Computed values

Within rev-vdW-DF2//r2SCAN+rVV10, the etch step (*Si)GeF3 + HF(g) → *SiH + GeF4(g) (HF breaking the last Ge-Si back bond) on H-terminated Si(111) (one H per surface Si atom) (1.15 nm² surface cell) (remark: not checked against measurements) is found to have an energy change on adsorption of the intact reactant (negative if bound) of -0.32 eV, a reaction energy ΔE$_{r}$ (free reactants → free products) of 0.49 eV, a ΔE (separated reactants → adsorbed products) of 0.30 eV and an energy required to desorb the volatile reaction product of 0.19 eV. Within rev-vdW-DF2//r2SCAN+rVV10, the etch step (*O)2TiF2 + HF(g) → (*O)TiF3 + *OH (HF breaking the Ti-O back bond; once the site has reacted with 1 HF; Ti in place of the reacting Si atom; the site also has a dative bond to *OH) on (101)-oriented α-cristobalite SiO$_{2}$ with 4.9 single surface silanol groups per square nanometer (1.63 nm² surface cell) (remark: not checked against measurements) is found to have an energy change on adsorption of the intact reactant (negative if bound) of -0.66 eV and a reaction energy from separated reactants to product of -0.39 eV.